Crystal & Case & Theory & Remark & Result \\
\hline
InGaZnO4 in the amorphous state & O atom (bonded to 2 Ga and 1 Zn; 2.57 Å from the defect) at interstitial H (charge -1; as a hydroxyl; nearest metals Zn at 2.3 Å, Zn at 2.5 Å, Ga at 2.6 Å, Zn at 2.6 Å and Ga at 2.7 Å) & r2SCAN & such values missed their lab check; a learned potential made the glass; metals trap two of the electrons, and in HSE06 such forms are almost never as stable as charge +1 & quadrupole coupling C_Q of ¹⁷O 4.92 MHz; field-gradient asymmetry η 0.48 \\
amorphous oxide with a metal composition of In:Ga:Zn = 1:3:6 & O atom (bonded to 4 Zn; 2.96 Å from the defect) at an O vacancy holding two H (charge 0; as two H on metals; the missing O was bonded to 1 Ga and 3 Zn; nearest metals Ga at 1.9 Å, Zn at 2.0 Å, Zn at 2.0 Å, Zn at 2.3 Å and Ga at 3.4 Å) & r2SCAN & such values missed their lab check; a learned potential made the glass & quadrupole coupling C_Q of ¹⁷O -3.28 MHz; field-gradient asymmetry η 0.20 \\
amorphous oxide with a metal composition of In:Ga:Zn = 1:1:2 & O atom (bonded to 1 In, 1 Ga and 2 Zn at 1.88 to 2.33 Å), non-defective cell, melt-quench realization 4 & HSE06 on r²SCAN geometries & such values missed their lab check; a learned potential made the glass & quadrupole coupling C_Q of ¹⁷O -3.10 MHz \\
amorphous oxide with a metal composition of In:Ga:Zn = 1:2:1 & O atom (bonded to 2 In and 1 Ga; 3.37 Å from the defect) at interstitial H (charge -1; as a hydroxyl; nearest metals Ga at 2.4 Å, In at 2.5 Å, Ga at 3.0 Å, In at 3.3 Å and Ga at 3.3 Å) & LAK on r²SCAN geometries & such values missed their lab check; a learned potential made the glass; metals trap two of the electrons, and in HSE06 such forms are almost never as stable as charge +1; includes a lasting rearrangement of the glass & quadrupole coupling C_Q of ¹⁷O 5.03 MHz \\
amorphous In-Ga-Zn oxide (In:Ga:Zn = 2:1:1) & O atom (bonded to 1 In, 1 Ga and 1 Zn; 2.28 Å from the defect) at interstitial H (charge -1; as a hydroxyl; nearest metals Ga at 2.5 Å, Ga at 2.6 Å, In at 2.8 Å, Ga at 3.1 Å and Ga at 3.1 Å) & LAK on r²SCAN geometries & such values missed their lab check; a learned potential made the glass; it may ionize in a larger cell; metals trap two of the electrons, and in HSE06 such forms are almost never as stable as charge +1; includes a lasting rearrangement of the glass & quadrupole coupling C_Q of ¹⁷O 4.83 MHz \\
amorphous oxide with a metal composition of In:Ga:Zn = 2:3:1 & O atom (bonded to 1 In, 1 Ga and 1 Zn at 1.80 to 2.32 Å), non-defective cell, melt-quench realization 1 & r²SCAN with semicore states & such values missed their lab check; a learned potential made the glass & quadrupole coupling C_Q of ¹⁷O -4.77 MHz \\
amorphous oxide with a metal composition of In:Ga:Zn = 1:3:2 & O atom (bonded to 2 Ga and 1 Zn; 3.67 Å from the defect) at interstitial H (charge -1; as a hydroxyl; nearest metals Ga at 2.3 Å, Zn at 2.5 Å, Ga at 2.8 Å, Zn at 2.8 Å and Ga at 2.9 Å) & r2SCAN & such values missed their lab check; a learned potential made the glass; metals trap two of the electrons, and in HSE06 such forms are almost never as stable as charge +1 & quadrupole coupling C_Q of ¹⁷O 4.70 MHz; field-gradient asymmetry η 0.29 \\